First-principles data

We ran OFR2 on Hf5Ti3C8 (P1) and found that its density of electronic states g(E) within roughly 0.4 eV on either side of the Fermi level is 0.153 states/eV per atom.

We ran HSE12s on neutral Mg on the Pt site (MgPt) (next to 4 Mo and 8 Pt) in MgMoPt6 intermetallic (P4/mmm, #123) (simulation box of 32 atoms) and found that its density of electronic states g(E) within roughly 0.4 eV on either side of the Fermi level is 0.410 states/eV per atom.

When a Mg substitutional on Nb (MgNb) in A15 triniobium aluminide (Pm-3n, #223) (substitution level 1/24) is calculated with r2SCAN, the density of electronic states g(E) within roughly 0.4 eV on either side of the Fermi level is 0.982 states/eV per atom.

We ran PBEsol on Pd2Ni3 intermetallic (Pm, #6) and found that its density of electronic states g(E) within roughly 0.4 eV on either side of the Fermi level is 1.483 states/eV per atom, its electron spin polarization in an energy window around E_F is -60.61 % and its max. atomic spin moment m_s is 0.788 μB.

When a neutral Sb vacancy in Nb5GaSb2 (C2/c) (32-atom cell) is calculated with r2SCAN, the density of electronic states g(E) within roughly 0.4 eV on either side of the Fermi level is 0.611 states/eV per atom.

We ran optB88-vdW on Ga1 Nb4 Se2 Te6 (Imm2, #44) and found that its density of electronic states g(E) within roughly 0.4 eV on either side of the Fermi level is 0.481 states/eV per atom.

We ran HSE06 on a neutral Ba vacancy in Ba2Au3AgGa4 (P-4m2) (30-atom cell) and found that its density of electronic states g(E) within roughly 0.4 eV on either side of the Fermi level is 0.446 states/eV per atom.

We ran BEEF-vdW on Pt2 Se3 Te3 Ti1 (P3m1, #156) and found that its density of electronic states g(E) within roughly 0.4 eV on either side of the Fermi level is 0.463 states/eV per atom, its electron spin polarization in an energy window around E_F is 30.76 % and its max. atomic spin moment m_s is 0.369 μB.

When the neutral N vacancy (VN) (site 2 of 3) in In4 N3 P1 (P3m1, #156) (simulation box of 32 atoms) is calculated with HSE06, the density of electronic states g(E) within roughly 0.4 eV on either side of the Fermi level is 0.120 states/eV per atom.

When the potassium sodium copper sulfide KNaCuS2 (Cmc21, #36) is calculated with r2SCAN, the density of electronic states g(E) within roughly 0.4 eV on either side of the Fermi level is 0.391 states/eV per atom.

We ran PBEsol on the barium copper indium selenide BaCu2InSe4 (I-42m, #121) and found that its density of electronic states g(E) within roughly 0.4 eV on either side of the Fermi level is 0.306 states/eV per atom.

When Al substituting for Co in L10 CoPt (P4/mmm) (1 in 16) is calculated with HSE06 (remark: doubtful: the cell isn't fully relaxed), the density of electronic states g(E) within roughly 0.4 eV on either side of the Fermi level is 0.270 states/eV per atom, the electron spin polarization in an energy window around E_F is -30.14 %, the total spin magnetic moment of the cell is 39.13 μB and the max. atomic spin moment m_s is 2.506 μB.

We ran r2SCAN+rVV10 on NbSe3 (niobium triselenide) (P21/m, #11) and found that its density of electronic states g(E) within roughly 0.4 eV on either side of the Fermi level is 0.308 states/eV per atom.

We ran r2SCAN-L on an As substitutional on Si (AsSi) (4-fold site) in calcium iridium zinc silicide Ca2Ir4ZnSi3 (P-4m2, #115) (substitution level 1/9) and found that its density of electronic states g(E) within roughly 0.4 eV on either side of the Fermi level is 0.365 states/eV per atom.

When Pb substituting for Al (site 1 of 6) in RuCu3Al6 (P3m1) (1 in 18) is calculated with r2SCAN, the density of electronic states g(E) within roughly 0.4 eV on either side of the Fermi level is 0.208 states/eV per atom.

We ran PBEsol on a Li substitutional on Mg (LiMg) in MgPtAgGa intermetallic (F-43m, #216) (substitution level 1/8) and found that its density of electronic states g(E) within roughly 0.4 eV on either side of the Fermi level is 0.316 states/eV per atom.